First-principles data

MgIrAgIn [F-43m, #216]
functional: r²SCAN+SOC
average DOS within approximately ±0.4 eV of the Fermi level: 0.393 states/eV per atom

Fe2CrCSn [P4/mmm, #123]
functional: BEEF-vdW
average DOS within approximately ±0.4 eV of the Fermi level: 0.842 states/eV per atom
spin polarisation of the electronic states near the Fermi level: -22.64 %
maximum site-projected spin moment: 1.378 μ_B

Y8GaSb3Te4 [R-3m, #166], Pb substitutional on Sb (Pb_Sb), sublattice concentration 1/6
functional: DFT-r2SCAN
average DOS within approximately ±0.4 eV of the Fermi level: 0.270 states/eV per atom

Au6Ag [P4/mmm, #123]
functional: DFT-r2SCAN
average DOS within approximately ±0.4 eV of the Fermi level: 0.234 states/eV per atom

TiCu2 [P6/mmm, #191], Zr substitutional on Ti (Zr_Ti), sublattice concentration 1/9
functional: DFT-r2SCAN
average DOS within approximately ±0.4 eV of the Fermi level: 0.657 states/eV per atom

TiMn2S6 [P-3m1]
functional: DFT (LDA)
average DOS within approximately ±0.4 eV of the Fermi level: 0.426 states/eV per atom
spin polarisation of the electronic states near the Fermi level: -30.91 %
maximum site-projected spin moment: 2.902 μ_B

TaSi4C5 [P3m1, #156]
functional: DFT-r2SCAN
average DOS within approximately ±0.4 eV of the Fermi level: 0.181 states/eV per atom

bcc vanadium metal
functional: DFT-r2SCAN
average DOS within approximately ±0.4 eV of the Fermi level: 1.614 states/eV per atom

La8RhGe5 [I-4]
functional: r²SCAN+SOC
average DOS within approximately ±0.4 eV of the Fermi level: 0.485 states/eV per atom

MnPtPd2 [P4/mmm]
functional: DFT-r2SCAN
average DOS within approximately ±0.4 eV of the Fermi level: 0.758 states/eV per atom
spin polarisation of the electronic states near the Fermi level: -10.17 %
maximum site-projected spin moment: 4.218 μ_B

LaPdGeN [P4/nmm]
functional: DFT-PBEsol
average DOS within approximately ±0.4 eV of the Fermi level: 0.372 states/eV per atom

Ag6SnSb [P4/mmm, #123], neutral vacant Sn site (Va_Sn), supercell size: 32 atoms
functional: DFT (LDA)
average DOS within approximately ±0.4 eV of the Fermi level: 0.305 states/eV per atom

Zr3AlC [Cmcm, #63], neutral C self-interstitial (C_i), supercell size: 30 atoms
functional: DFT-HSE06
average DOS within approximately ±0.4 eV of the Fermi level: 0.444 states/eV per atom

VMnGaC [P-3m1, #164], neutral N interstitial defect (N_i), supercell size: 32 atoms
functional: DFT-r2SCAN
average DOS within approximately ±0.4 eV of the Fermi level: 0.491 states/eV per atom
spin polarisation of the electronic states near the Fermi level: -23.30 %
maximum site-projected spin moment: 2.512 μ_B

Pd9AgBi2 [P4/mmm, #123], Au substitutional on Pd (Au_Pd) (site 2 of 4), sublattice concentration 1/18
functional: DFT-r2SCAN
average DOS within approximately ±0.4 eV of the Fermi level: 0.520 states/eV per atom

A15 V3Pd [Pm-3n], Si substituting for V, 1 in 24
functional: BEEF-vdW
average DOS within approximately ±0.4 eV of the Fermi level: 1.276 states/eV per atom